DFT results

[AM05] InNa2ScSe4 in #82 (remark: doubtful: it relaxed to a cell whose proportions differ from the given one's by over 8%): volume = 30.8 Å³/atom
[r²SCAN+D3(BJ)] ZrSeTe in P1: volume = 28.4 Å³/atom
[EAM (force field)] Fe3Ni6PdPt2 in #25: volume = 11.8 Å³/atom
[r²SCAN] AlNi9Sn2 in #139, I4/mmm order with 67% unlike pairs: volume = 12.1 Å³/atom